First-principles data

Crystal, Case, Functional, Remark, Shift of the electron barrier (positive if the effective work function rises) [eV]
a Ti vacancy in a stack of monoclinic HfO2(010) between TiN(001) electrodes with 3.7 more O per nm², "4.2 Å inside the electrode from interface 1, at a site bonded to 6 N, 9.4×10¹³ per cm²", DFT-PBEsol, one site in one model; only its sign was checked against measurements, -0.01